Calculated properties

Formula & Space group & Functional & Highest long-lived on-site d-electron moment in the paramagnetic (PM) phase [Bohr magnetons] & Largest instantaneous d-electron local moment [Bohr magnetons] & QP mass enhancement \\
\hline
orthorhombic Ti3B2O & Immm & PBEsol+DMFT & 0.039 & 1.511 & 1.098 \\